ScHfIr₂ [I4/mmm] by PET-OMat-S (machine-learned potential) => elastic tensor component C44 79.85 GPa, polycrystalline Poisson's ratio ν (Hill average) 0.325, polycrystalline longitudinal sound velocity 4.392 km s⁻¹, polycrystalline transverse sound velocity 2.237 km s⁻¹, θD from elastic constants 288.8 K
ordered SnCdS₀.₅TeSe₀.₅ [Pm], in the Sn₂Ge₂STe₂Se lattice by vdW-DF2 => near-Fermi-level density of states (DOS, window half-width ≈ 0.2 eV) 0.091 states/eV per atom
Sr₄PbTe₅ [I4/mmm] by PET-OMat-S (machine-learned potential) => elastic tensor component C44 13.28 GPa, polycrystalline Poisson's ratio ν (Hill average) 0.255, polycrystalline longitudinal sound velocity 3.370 km s⁻¹, polycrystalline transverse sound velocity 1.934 km s⁻¹, θD from elastic constants 191.0 K
Sc₂IrCu [Fm3̄m] by LDA => cell volume per atom 16 Å3/atom